Computed values

1. tetragonal Al8Si (I4/mmm): DFT-HSE06 near-Fermi-level density of states (DOS, window half-width ≈ 0.2 eV) 0.348 states/eV per atom
2. tetragonal NbRu2Ti (P4/mmm), +2.4% [100]/[001] shear strain: HSE12 near-Fermi-level density of states (DOS, window half-width ≈ 0.2 eV) 0.390 states/eV per atom, avg. Fermi velocity v_F 6.055 10⁵ m/s, strain energy E_s 2.910 meV per atom, stress in shear 2.623 GPa